First-principles data

At the DFT-PBEsol level, the rhombohedral YNa3Cl6(11-20) surface [R-3] (14.1-Å-thick slab) shows a specific surface energy of 0.3 J/m². According to PET-MAD-S 1.6+D3(BJ) (machine-learned potential), the rhombohedral Hg4CdTe5(11-20) surface [R3m] (4.6-Å-thick slab) has a specific surface energy of 0.3 J/m². According to WC, the rhombohedral GeSiCSn(11-20) surface [R3m] (7.4-Å-thick slab) (remark: doubtful: it includes the strain energy of another functional's geometry) has a specific surface energy of 1.3 J/m². At the MACE-MPA-0 (machine-learned potential) level, the orthorhombic ZnMgO2(100) surface [Pmmn] (6.1-Å-thick slab) (remark: doubtful: the cells may differ in a second way, such as a distortion that only some of them made, so their differences needn't come from the stated change) shows a specific surface energy of 1.0 J/m². According to DFT-PBE, the orthorhombic PdHfSi(010) surface [Pnma] (7.7-Å-thick slab) (remark: doubtful: it includes the strain energy of another functional's geometry) has a specific surface energy of 2.4 J/m². At the DFT-PBE level, the (11-20) surface of ScAlO3 [R3c] (7.7 Å film) shows a specific surface energy of 1.4 J/m². According to DFT-PBEsol, the M'-TaYO4(010) surface [P2/c] (16.6-Å-thick slab) (remark: doubtful: it includes the strain energy of another functional's geometry) has a specific surface energy of 0.7 J/m². According to DFT-PBE, the hexagonal Y2O2S(11-20) surface [P-3m1] (5.7-Å-thick slab) has a specific surface energy of 1.2 J/m². According to DFT-r2SCAN, the tetragonal BaO2(110) surface (13.3-Å-thick slab) has a specific surface energy of 0.5 J/m². At the CHGNet 0.3.0 (machine-learned potential) level, the cubic PbGe(110) surface [F-43m] (6.8-Å-thick slab) shows a specific surface energy of 0.3 J/m². According to PET-OMAD-S (machine-learned potential), the trigonal GaInSb2(11-20) surface [P3m1] (9.1-Å-thick slab) has a specific surface energy of 0.4 J/m². At the SevenNet-0 (machine-learned potential) level, the trigonal HgCdSeTe(11-20) surface [P3m1] (6.7-Å-thick slab) shows a specific surface energy of 0.1 J/m². According to AM05, the vacancy-ordered double perovskite SnCs2I6(111) surface (20.9-Å-thick slab) (remark: doubtful: it includes the strain energy of another functional's geometry) has a specific surface energy of 0.1 J/m². At the DFT-PBEsol level, the rock-salt BaTe(110) surface [Fm-3m] (9.8-Å-thick slab) shows a specific surface energy of 0.5 J/m². At the PET-OMAD-S+D3(BJ) (machine-learned potential) level, the m-HfO2(010) surface (10.3-Å-thick slab) shows a specific surface energy of 3.2 J/m². At the r²SCAN+D3(BJ) level, the tetragonal Li2BaGeS4(100) surface [I-42m] (16.7-Å-thick slab) (remark: doubtful: it includes the strain energy of another functional's geometry) shows a specific surface energy of 0.6 J/m². According to DFT-PBE, the orthorhombic NiPtGeSi(100) surface [Pmn2_1] (5.4-Å-thick slab) has a specific surface energy of 1.4 J/m². According to DFT-PBEsol, the tetragonal VLiF4(110) surface [I4_1/a] (6.9-Å-thick slab) has a specific surface energy of 0.4 J/m². According to DFT-r2SCAN, the orthorhombic GeSc2Se2Te2(010) surface [Imm2] (8.5-Å-thick slab) (remark: doubtful: it includes the strain energy of another functional's geometry) has a specific surface energy of 0.3 J/m². At the PET-OMat-S (machine-learned potential) level, the cubic MnGe(001) surface [P2_13] (7.1-Å-thick slab) shows a specific surface energy of 1.3 J/m². According to DFT (LDA), the tetragonal IrBa2O4(001) surface [I4/mmm] (19.6-Å-thick slab) has a specific surface energy of 0.6 J/m². At the MACE-MPA-0+D3(BJ) (machine-learned potential) level, the (001) surface of NaLuO2 [I41/amd] (5.0 Å film) shows a specific surface energy of 1.3 J/m². At the DFT-PBEsol level, the orthorhombic In2NAs(100) surface [Pmn2_1] (3.9-Å-thick slab) (remark: doubtful: it includes the strain energy of another functional's geometry) shows a specific surface energy of 0.5 J/m². At the DFT (LDA) level, the orthorhombic ZnGeN2(100) surface [Pna2_1] (5.4-Å-thick slab) (remark: doubtful: it includes the strain energy of another functional's geometry) shows a specific surface energy of 1.9 J/m². At the PET-OMAD-S (machine-learned potential) level, the hexagonal ZnMgSe2(10-10) surface [P6_3mc] (3.6-Å-thick slab) shows a specific surface energy of 0.3 J/m². According to r²SCAN+D4, the orthorhombic CsNC(010) surface [Amm2] (17.2-Å-thick slab) has a specific surface energy of 0.2 J/m². At the PBE+D3(BJ) level, the (11-20) surface of Cd5S3SeTe [R3m] (8.5 Å film) (remark: doubtful: it includes the strain energy of another functional's geometry) shows a specific surface energy of 0.4 J/m². At the CHGNet 0.3.0 (machine-learned potential) level, the cubic NiCo(001) surface [Fd-3m] (3.5-Å-thick slab) shows a specific surface energy of 1.9 J/m². According to DFT-PBE, the (11-20) surface of rhombohedral Al4C3 [R-3m] (8.4 Å film) has a specific surface energy of 1.8 J/m². At the PET-MAD-S 1.6 (machine-learned potential) level, the tetragonal Sn4PbTe5(110) surface [I4/mmm] (6.4-Å-thick slab) shows a specific surface energy of 0.1 J/m². At the DFT-PBE level, the α-quartz GeO2(0001) surface (13.4-Å-thick slab) shows a specific surface energy of 0.5 J/m². At the DFT-PBEsol level, the fluorite-type CoSi2(111) surface [Fm-3m] (6.2-Å-thick slab) shows a specific surface energy of 1.6 J/m².